First-principles data

- monoclinic hafnium oxide, substitutional Al impurity at the Hf site paired with a substitutional S impurity at the O site, charge +3, on the O site with 3 Hf at 2.04 to 2.14 Å, atom: S with 2 O at 1.57 to 1.61 Å, 1 Al at 2.30 Å and 2 Hf at 2.68 to 3.32 Å, part of the defect: DFT-r2SCAN Bader charge of S (ground state) 1.14 e
- molybdenite (molybdenum disulfide) [P6₃/mmc], substitutional Nb impurity at the Mo site paired with H in an interstitial position, 2H polytype, at the measured lattice, charge 0: DFT-r2SCAN Bader charge of S (one atom 0.9 Å from the defect's centre) -0.54 e, Bader charge of S (mean over 2 atoms 2.5 Å from the defect's centre) -0.70 e, Bader charge of S (one atom 3.1 Å from the defect's centre) -0.70 e, Bader charge of S (one atom 3.4 Å from the defect's centre) -0.65 e, Bader charge of Mo (mean over 2 atoms 3.6 Å from the defect's centre) 1.22 e, Bader charge of S (mean over 2 atoms 3.9 Å from the defect's centre, the lower in value of 2 sorts there) -0.69 e
- bare wurtzite ZnO(10-10), S atom (in C2H5S; bonded to C, and to Zn of the surface; accepting an H bond from O) of reacted EtSH (split into C2H5S (on Zn) and H (on O)), coverage 0.75 per nm²: r2SCAN on r2SCAN+rVV10 geometries (remark: other products may be lower) Bader charge of S (ground state) -0.51 e, Bader charge of S (with the core hole, counting its charge) -0.28 e, adsorbate's gain of Bader electrons with the core hole (which overstates the charge transfer) 0.36
- zinc-blende ZnS(110) at 1 ML H₂S (one per top Zn), a third of it split into SH and H, surface S atom (bonded to H and Zn, and to Hf of the adsorbate; accepting an H bond from S, donating an H bond to S; level with the adsorbate-free surface's top heavy atom) beside reacted HfCl4 (turned into Cl4H2HfS (with H2S from the slab, on S and Zn)), coverage 0.82 per nm²: r2SCAN on r2SCAN+rVV10 geometries (remark: the surface is metastable, as it has a lower form; other products may be lower) Bader charge of S (ground state) -0.58 e, Bader charge of S (with the core hole, counting its charge) -0.40 e
- additional S atom in a-Ta₃₆Si₁₄N₅₀, in one cell, at the most stable site, with nearby atoms Ta 2.43, Ta 2.48, Ta 2.50, Ta 2.64 Å away: DFT-r2SCAN (remark: a most stable site has a host atom moved to another place, and a lower one may have been missed; a learned potential made the glass) Bader charge of S -1.06 e, rough partial volume of S 15.2 Å³, largest displacement of a host atom (one of N) 2.70 Å